Simulation summary

| compound | space group | method | result |
|---|---|---|---|
| U2Co3Ge | P63/mmc | r2SCAN | states at the Fermi level per eV per atom of its element (U 6d) 0.28; states at the Fermi level per eV per atom of its element (U 5f) 1.72; states at the Fermi level per eV per atom of its element (Co 3d) 0.49; states at the Fermi level per eV per atom of its element (Ge 4s) 0.014; states at the Fermi level per eV per atom of its element (Ge 4p) 0.20 |
| CaY3In4 | #166 | r2SCAN | states at the Fermi level per eV per atom of its element (Ca 3d) 0.43; states at the Fermi level per eV per atom of its element (Y 4d) 0.72; states at the Fermi level per eV per atom of its element (In 5s) 0.053; states at the Fermi level per eV per atom of its element (In 5p) 0.24 |
| ZrRh2Pt8 | #12 | r2SCAN | states at the Fermi level per eV per atom of its element (Zr 4d) 0.22; states at the Fermi level per eV per atom of its element (Rh 4d) 1.70; states at the Fermi level per eV per atom of its element (Pt 5d) 0.88 |
| Sr3BiO6 | #148 | r2SCAN | states at the Fermi level per eV per atom of its element (Sr 4d) 0.063; states at the Fermi level per eV per atom of its element (Bi 6s) 0.001; states at the Fermi level per eV per atom of its element (Bi 6p) 0.003; states at the Fermi level per eV per atom of its element (O 2p) 1.11 |
| Ba2GaSbN | #11 | r2SCAN+rVV10 | states at the Fermi level per eV per atom of its element (Ba 5d) 0.50; states at the Fermi level per eV per atom of its element (Ga 4s) 0.065; states at the Fermi level per eV per atom of its element (Ga 4p) 0.35; states at the Fermi level per eV per atom of its element (Sb 5s) 0.026; states at the Fermi level per eV per atom of its element (Sb 5p) 0.24; states at the Fermi level per eV per atom of its element (N 2p) 0.15 |
| Zr2NbGe2 | #127 | r2SCAN | states at the Fermi level per eV per atom of its element (Zr 4d) 0.44; states at the Fermi level per eV per atom of its element (Nb 4d) 0.74; states at the Fermi level per eV per atom of its element (Ge 4s) 0.005; states at the Fermi level per eV per atom of its element (Ge 4p) 0.064 |
| La6Mg5Ga | #65 | r2SCAN | states at the Fermi level per eV per atom of its element (La 5d) 1.38; states at the Fermi level per eV per atom of its element (La 4f) 0.13; states at the Fermi level per eV per atom of its element (Ga 4s) 0.022; states at the Fermi level per eV per atom of its element (Ga 4p) 0.68 |
| Sc3SnO | #127 | r2SCAN | states at the Fermi level per eV per atom of its element (Sc 3d) 0.88; states at the Fermi level per eV per atom of its element (Sn 5s) 0.015; states at the Fermi level per eV per atom of its element (Sn 5p) 0.12; states at the Fermi level per eV per atom of its element (O 2p) 0.032 |
| SrCa2Ga | #63 | r2SCAN | states at the Fermi level per eV per atom of its element (Sr 4d) 0.32; states at the Fermi level per eV per atom of its element (Ca 3d) 0.26; states at the Fermi level per eV per atom of its element (Ga 4s) 0.011; states at the Fermi level per eV per atom of its element (Ga 4p) 0.31 |
| La4Sn2C | #139 | r2SCAN | states at the Fermi level per eV per atom of its element (La 5d) 0.13; states at the Fermi level per eV per atom of its element (La 4f) 0.021; states at the Fermi level per eV per atom of its element (Sn 5s) 0.001; states at the Fermi level per eV per atom of its element (Sn 5p) 0.073; states at the Fermi level per eV per atom of its element (C 2p) 0.070 |
| HfTiAg2Ge4 | #99 | r2SCAN | states at the Fermi level per eV per atom of its element (Hf 5d) 0.63; states at the Fermi level per eV per atom of its element (Ti 3d) 1.07; states at the Fermi level per eV per atom of its element (Ag 4d) 0.066; states at the Fermi level per eV per atom of its element (Ge 4s) 0.021; states at the Fermi level per eV per atom of its element (Ge 4p) 0.25 |
| LaIrInGa4 | #123 | r2SCAN | states at the Fermi level per eV per atom of its element (Ga 4p) 0.21 |